HSE06 on r2SCAN geometries predicts that a hydroxyl's O at an O vacancy holding two H (charge +2) in amorphous InGaZnO4 (remark: such values missed their lab check; a learned potential made the glass; some sites aren't minima in HSE06; some sites include a lasting rearrangement of the glass) has an average absolute ¹⁷O quadrupole coupling constant C_Q for 15 sites of 5.60 MHz, a minimum absolute nuclear quadrupole coupling constant C_Q of oxygen-17 among 15 sites of 3.91 MHz, a largest absolute ¹⁷O NQCC (C_Q) of 15 oxygen sites of 7.41 MHz, a 1σ variation over 15 sites in the unsigned ¹⁷O NMR quadrupolar coupling C_Q of 0.90 MHz, an average absolute ¹⁷O quadrupole coupling constant C_Q for the 4 sites where O is bonded to 1 In and 1 Ga of 5.40 MHz and a size of the quadrupole coupling C_Q of ¹⁷O (mean over the 3 sites where it's bonded to 1 In, 1 Ga and 1 Zn) of 5.51 MHz.